Calculated properties

Q: What does DD-RSH-CAM give for niobium-site iridium (IrNb) in ferroelectric lithium niobate?
A: The nearest-neighbour distance dNN of Ir (neighbour: O), charge -3 is 2.02 Å and the off-center distance of the Ir dopant, charge state -3 is 0.18 Å.